Simulation summary

crystal & system & method & remark & result \\
\hline
pristine Si–O bond near the a-SiO$_2$/a-InGaZnO$_4$ interface (structural model 2) & 2.1 Å into the amorphous SiO2 from interface 1, total charge 0, reaction: Si-O + H2 → Si-H + H-O & HSE06 + transition-state theory with a kT/h prefactor & one path at one site in one model; may include a change elsewhere in the stack; not checked against measurements & log10 of the ZPE-corrected reverse rate constant in s⁻¹ at 125 °C 2.4; log10 of the ZPE-corrected reverse rate constant in s⁻¹ at 400 °C 6.9 \\
O_i defect in amorphous In-Zn oxide, cation ratio In:Zn = 1:2 & at a site where it rests at charge 0 as a peroxide ion, with O bonded to Zn at 1.97 Å, In at 2.09 Å, and O bonded to Zn at 2.06 Å, Zn at 2.12 Å, Zn at 2.18 Å & HSE06 (relaxed in HSE06) & a learned potential made the glass; not checked against measurements, and a related check on crystals missed; one site in one model; a lower form of another sort isn't counted & effective correlation energy U_eff -0.61 eV \\
pristine AlN(10$\bar{1}$0) & In atom (bonded to 3 C, and to 2 N and Al of the surface) of intact adsorbed InMe3, surface concentration Γ = 1.08 nm⁻² & r2SCAN ΔSCF on r2SCAN+rVV10 geometries & its lab check passed, but had no case like this; partly dissociated, with a bond stretched by over 18%; its calibration, in a metal, may not carry over; at best metastable, as a reacted form is lower & BE(In 3d5/2) relative to E$_{vac}$ of the surface prior to adsorption (single-line experimental calibration) 450.02 eV \\
SiO$_2$(101) surface in the α-cristobalite phase with a silanol number of 4.9 OH/nm² (single silanols) & etch step (*O)3Si(OCH3) + H2O(g) → (*O)2Si(OCH3)(OH) + *OH (H2O breaking the Si-O back bond), 1.63 nm² slab model & transition-state theory on RPBE//r2SCAN+rVV10 & r2SCAN+rVV10 missed its lab check on barriers & log10 of the elementary-step rate per free surface site in s⁻¹ from the gas at p = 1 Torr and T = 25 °C -24.9; log10 of the elementary-step rate per free surface site in s⁻¹ from the gas at p = 1 Torr and T = 250 °C -13.5; log10 of the elementary-step rate per free surface site in s⁻¹ from the gas at p = 1 Torr and T = 600 °C -7.3; base-10 logarithm of the first-order rate constant in s⁻¹ for reaction of the adsorbed reactant at 25 °C -18.8; base-10 logarithm of the first-order rate constant in s⁻¹ for reaction of the adsorbed reactant at 250 °C -5.5; base-10 logarithm of the first-order rate constant in s⁻¹ for reaction of the adsorbed reactant at 600 °C 1.6 \\